Calculated properties

Q: What does DFT-HSE06 give for a neutral Sn-site vacancy (V_Sn) (next to 5 Se and 1 Te) in Sn2Ge3Se4Te in Cm, no. 8 (30-atom supercell)?
A: The calculated widest gap in the density of states around EF is 0.369 eV and the calculated energy gap between occupied and unoccupied states is 0.000 eV.

Task: estimate the r2SCAN+rVV10 result for the (100) face of Fe2CoNi3 intermetallic in Cmmm, no. 65 (thickness t = 6.9 Å) (remark: doubtful: it includes the strain energy of another functional's geometry).
Answer: surface energy γ 2.92 J/m^2

Task: estimate the DFT-PBEsol result for barium arsenide (Ba2As) in Pnma, no. 62.
Answer: DOS within ~0.4 eV of EF 0.839 states/eV per atom

Q: What does DFT-PBEsol give for a Hg-for-Al substitution (Hg_Al) in Heusler TaCo2Al (substituted fraction x = 1/8)?
A: The substitution energy E_sub is 1.88 eV.

Q: What does DFT-r2SCAN give for the (10-10) face of 2H-cuprous aluminate (thickness t = 12.3 Å)?
A: The calculated electronic band gap is 1.74 eV.

Q: What does AFQMC give for GaSi2GeC3N in Pm, no. 6?
A: The E_coh per atom is 5.776 eV per atom.

Q: What does DFT-PBEsol give for hafnium platinum germanide (Hf2PtGe2) in C2/m, no. 12?
A: The DOS within ~0.2 eV of EF is 0.412 states/eV per atom, the shear modulus (VRH average) is 62.31 GPa, the polycrystalline Young's modulus (Hill) is 166.0 GPa, the ν_VRH is 0.332, the polycrystalline longitudinal elastic wave velocity vl is 4.316 km/s and the aggregate shear-wave velocity VS is 2.164 km/s.

Q: What does MACE-MPA-0+D3(BJ) (machine-learned potential) give for a sheet of lithium platinum bromide (Li2PtBr6) in P-31m, no. 162 (thickness 1 layer)?
A: The ΔHf is -1.09 eV per atom.